Calculated properties

transition-state theory on r2SCAN+rVV10 predicts that the reaction Si-C + H2 → Si-H + H-C of one molecule with one Si-C bond in a-SiC:H (42 at.% H, Si₄₀C₄₄H₆₀) (single typical site: bond length 1.88 Å, Si under attack with 1 H and 3 C neighbors, departing C with 2 H and 2 Si neighbors at 108°, 111° and 112° to the bond) (remark: not checked against measurements; the glass is a bond-switching model; other bonds change too; no tunnelling or back reaction) has a log10 of the prefactor in s⁻¹ (including the zero-point term, 25 °C) of 12.4, a log10 of the rate constant in s⁻¹ (once the molecule is beside the bond, 400 °C) of -7.2, a log10 of the rate per bond in s⁻¹ (in equilibrium with the gas at 1 bar, 400 °C) of -14.3, a log10 of the prefactor in s⁻¹ (including the zero-point term, 400 °C) of 12.0, a log10 of the rate constant in s⁻¹ (once the molecule is beside the bond, 900 °C) of 0.8 and a log10 of the rate per bond in s⁻¹ (in equilibrium with the gas at 1 bar, 900 °C) of -5.4. transition-state theory on r2SCAN+rVV10 predicts that the reaction Si-CH3 + HCl → Si-Cl + CH4 of one molecule with one Si-CH3 bond in porous organosilicate glass (SiCOH) with two methyl groups to three Si (modelled as Si27C18O45H54) (at one 1.84 Å bond picked for a low transition state, with the attacked Si bonded to O at 1.61, O at 1.63, O at 1.63 and C at 1.84 Å, and the leaving C to 3 H and 1 Si at angles of 111°, 111° and 112° to the bond) (remark: not checked against measurements; the glass is a bond-switching model; no tunnelling or back reaction) has a log10 of the prefactor in s⁻¹ (including the zero-point term, 25 °C) of 11.8, a log10 of the rate constant in s⁻¹ (once the molecule is beside the bond, 400 °C) of -2.0, a log10 of the rate per bond in s⁻¹ (in equilibrium with the gas at 1 bar, 400 °C) of -5.6, a log10 of the prefactor in s⁻¹ (including the zero-point term, 400 °C) of 11.8, a log10 of the rate constant in s⁻¹ (once the molecule is beside the bond, 900 °C) of 3.9 and a log10 of the rate per bond in s⁻¹ (in equilibrium with the gas at 1 bar, 900 °C) of -0.8. transition-state theory on r2SCAN+rVV10 gives the reaction P=O + HF → P(F)-OH of one molecule with one P=O bond in P-doped amorphous SiO2 (PSG) with eight Si atoms for every P atom (simulation cell Si₃₂P₄O₇₄) (at an individual P=O group chosen for a low-lying transition state, bond distance 1.45 Å, target P bearing 4 O, the group's O linked to 1 P) (remark: not checked against measurements; the glass is a bond-switching model; other bonds change too; the highest of 2 saddles; rough, as the saddle's unstable mode wasn't resolved; no tunnelling or back reaction) a log10 of the prefactor in s⁻¹ (including the zero-point term, 25 °C) of 11.8, a log10 of the rate constant in s⁻¹ (once the molecule is beside the bond, 400 °C) of 7.6, a log10 of the rate per bond in s⁻¹ (in equilibrium with the gas at 1 bar, 400 °C) of 4.7, a log10 of the prefactor in s⁻¹ (including the zero-point term, 400 °C) of 12.3, a log10 of the rate constant in s⁻¹ (once the molecule is beside the bond, 900 °C) of 9.8 and a log10 of the rate per bond in s⁻¹ (in equilibrium with the gas at 1 bar, 900 °C) of 4.9. transition-state theory on r2SCAN+rVV10 predicts that the reaction Si-C + CH3OH → Si-OCH3 + H-C of one molecule with one Si-C bond in amorphous hydrogenated silicon carbonitride (a-SiCN:H) containing 39 at.% hydrogen (Si₃₆N₂₂C₂₈H₅₄ model) (for a single 1.89 Å bond selected for a low-lying final state, target Si attached to 1 H, 1 N and 2 C, leaving C to 1 H and 3 Si at 90°, 110° and 146° to the bond) (remark: not checked against measurements; the glass is a bond-switching model; no tunnelling or back reaction) has a log10 of the prefactor in s⁻¹ (including the zero-point term, 900 °C) of 12.1. transition-state theory on r2SCAN+rVV10 predicts that the reaction Si-C + HF → Si-F + H-C of one molecule with one Si-C bond in hydrogenated amorphous silicon carbonitride (SiCN:H) with 21% H (modelled as Si46N32C26H28) (at one 1.96 Å bond picked for a low transition state, with the attacked Si bonded to 1 N and 3 C, and the leaving C to 4 Si at angles of 85°, 110° and 132° to the bond) (remark: not checked against measurements; the glass is a bond-switching model; no tunnelling or back reaction) has a log10 of the prefactor in s⁻¹ (including the zero-point term, 25 °C) of 14.0, a log10 of the prefactor in s⁻¹ (including the zero-point term, 400 °C) of 13.3 and a log10 of the prefactor in s⁻¹ (including the zero-point term, 900 °C) of 13.1. transition-state theory on r2SCAN+rVV10 predicts that the reaction Si-O + H2O → Si-OH + H-O of one molecule with one Si-O bond in a-SiOCN containing 11 at.% H (Si₄₀O₄₀N₁₈C₁₀H₁₄ cell) (for one reaction site picked to give a low-energy product, where O joining 2 Si at 172° is displaced from Si bonded to 3 O and 1 C, breaking a 1.67 Å bond) (remark: not checked against measurements; the glass is a bond-switching model; no tunnelling or back reaction) has a log10 of the prefactor in s⁻¹ (including the zero-point term, 25 °C) of 12.3, a log10 of the rate constant in s⁻¹ (once the molecule is beside the bond, 400 °C) of -0.5, a log10 of the rate per bond in s⁻¹ (in equilibrium with the gas at 1 bar, 400 °C) of -2.9, a log10 of the prefactor in s⁻¹ (including the zero-point term, 400 °C) of 11.5, a log10 of the rate constant in s⁻¹ (once the molecule is beside the bond, 900 °C) of 4.3 and a log10 of the rate per bond in s⁻¹ (in equilibrium with the gas at 1 bar, 900 °C) of 0.4. transition-state theory on r2SCAN+rVV10 gives the reaction Si-N + H2 → Si-H + H-N of one molecule with one Si-N bond in Si₃N₄ (amorphous) (for one representative 1.75 Å Si–N bond, attacked Si coordinated by 4 N, leaving N by 3 Si, at 113° and 123° to the breaking bond) (remark: not checked against measurements; a learned potential made the glass; the attacked bond doesn't fully break; no tunnelling or back reaction) a log10 of the prefactor in s⁻¹ (including the zero-point term, 25 °C) of 13.5, a log10 of the rate constant in s⁻¹ (once the molecule is beside the bond, 400 °C) of 2.1, a log10 of the rate per bond in s⁻¹ (in equilibrium with the gas at 1 bar, 400 °C) of -12.4, a log10 of the prefactor in s⁻¹ (including the zero-point term, 400 °C) of 13.1, a log10 of the rate constant in s⁻¹ (once the molecule is beside the bond, 900 °C) of 6.5 and a log10 of the rate per bond in s⁻¹ (in equilibrium with the gas at 1 bar, 900 °C) of -4.4. transition-state theory on r2SCAN+rVV10 gives the reaction Si-O + HCl → Si-Cl + H-O of one molecule with one Si-O bond in SiO₂ (amorphous) (at one Si–O–Si linkage of 143°, 1.63 Å breaking bond selected for a low-energy final state, target Si bonded to 4 O, leaving O to 2 Si) (remark: not checked against measurements; a learned potential made the glass; no tunnelling or back reaction) a log10 of the prefactor in s⁻¹ (including the zero-point term, 900 °C) of 11.6. transition-state theory on r2SCAN+rVV10 predicts that the reaction Si-N + NH3 → Si-NH2 + H-N of one molecule with one Si-N bond in Si₄O₅N₂ (amorphous) (one representative bond, length 1.76 Å, reacting Si center with 3 O and 1 N neighbors, departing N with 3 Si at 111° and 119° relative to the bond) (remark: not checked against measurements; a learned potential made the glass; a higher saddle may lie on the way; no tunnelling or back reaction) has a log10 of the prefactor in s⁻¹ (including the zero-point term, 25 °C) of 13.6, a log10 of the rate constant in s⁻¹ (once the molecule is beside the bond, 400 °C) of -6.6, a log10 of the rate per bond in s⁻¹ (in equilibrium with the gas at 1 bar, 400 °C) of -14.2, a log10 of the prefactor in s⁻¹ (including the zero-point term, 400 °C) of 12.7, a log10 of the rate constant in s⁻¹ (once the molecule is beside the bond, 900 °C) of 1.3 and a log10 of the rate per bond in s⁻¹ (in equilibrium with the gas at 1 bar, 900 °C) of -6.0. transition-state theory on r2SCAN+rVV10 predicts that the reaction Si-O + H2O → Si-OH + H-O of one molecule with one Si-O bond in amorphous SiO_x (x = 1.5) in a supercell of composition Si₄₄O₆₆ (for one representative 1.64 Å Si–O bond, attacked Si coordinated by 4 O, leaving O by 2 Si, Si–O–Si angle 124°) (remark: not checked against measurements; the glass is a bond-switching model; the highest of 2 saddles; a higher saddle may lie on the way; no tunnelling or back reaction) has a log10 of the prefactor in s⁻¹ (including the zero-point term, 900 °C) of 11.8. transition-state theory on r2SCAN+rVV10 gives the reaction Si-O + H2 → Si-H + H-O of one molecule with one Si-O bond in OSG network (SiCOH) of composition Si₃₂C₁₆O₄₈H₃₂ whose bridging units are 25% CH₂ (at one Si–O–Si linkage of 127°, 1.63 Å breaking bond selected for a low-energy saddle point, target Si bonded to 3 O and 1 C, leaving O to 2 Si) (remark: not checked against measurements; the glass is a bond-switching model; the highest of 2 saddles; no tunnelling or back reaction) a log10 of the prefactor in s⁻¹ (including the zero-point term, 900 °C) of 10.7. transition-state theory on r2SCAN+rVV10 predicts that the reaction Si-O + NH3 → Si-NH2 + H-O of one molecule with one Si-O bond in a-SiO₂ (1 OH per 6 Si, Si₃₆O₇₅H₆ supercell) (single reaction site picked for a low TS: breaking bond 1.63 Å, first shell of attacked Si 4 O, first shell of leaving O 2 Si, angle at leaving atom 138°) (remark: not checked against measurements; the glass is a bond-switching model; rough, as the saddle's unstable mode wasn't resolved; no tunnelling or back reaction) has a log10 of the prefactor in s⁻¹ (including the zero-point term, 25 °C) of 13.7, a log10 of the rate constant in s⁻¹ (once the molecule is beside the bond, 400 °C) of 6.9, a log10 of the rate per bond in s⁻¹ (in equilibrium with the gas at 1 bar, 400 °C) of 2.9, a log10 of the prefactor in s⁻¹ (including the zero-point term, 400 °C) of 12.8, a log10 of the rate constant in s⁻¹ (once the molecule is beside the bond, 900 °C) of 9.2 and a log10 of the rate per bond in s⁻¹ (in equilibrium with the gas at 1 bar, 900 °C) of 3.9. transition-state theory on r2SCAN+rVV10 predicts that the reaction Si-N + H2 → Si-H + H-N of one molecule with one Si-N bond in SiN:H (Si-rich, amorphous, H content 13 at.%, model Si₅₂N₅₆H₁₆) (one Si–N bond (1.79 Å) chosen for a low-lying TS, with 2 N and 2 Si around the attacked Si and 3 Si around the leaving N, whose other bonds lie at 112° and 115° to it) (remark: not checked against measurements; the glass is a bond-switching model; the attacked bond doesn't fully break; no tunnelling or back reaction) has a log10 of the prefactor in s⁻¹ (including the zero-point term, 900 °C) of 12.1.